Computed values

We ran DFT-r2SCAN on cubic CN3Nb4 [Pm-3m, #221] and found that its enthalpy of formation is -0.99 eV per atom. When orthorhombic NiRh5Ta2 [Pbam, #55] is calculated with revTPSS, the enthalpy of formation is -0.57 eV per atom. We ran r2SCAN+rVV10 on rhombohedral Ge4Pd3 [R-3m, #166] and found that its enthalpy of formation is -0.24 eV per atom. We ran HSE06+D3 on alpha-BaCu2Se2 and found that its enthalpy of formation is -1.15 eV per atom. When Li3LaBi2 [P-3m1] is calculated with DFT-HSE06, the enthalpy of formation is -0.89 eV per atom. When CuGeAsSe [Pmn21] is calculated with DFT-HSE06, the enthalpy of formation is -0.24 eV per atom. We ran DFT-r2SCAN on tetragonal B2CLuNi2 [I4/mmm, #139] and found that its enthalpy of formation is -0.55 eV per atom. We ran DFT-r2SCAN on orthorhombic BFe3 and found that its enthalpy of formation is -0.17 eV per atom.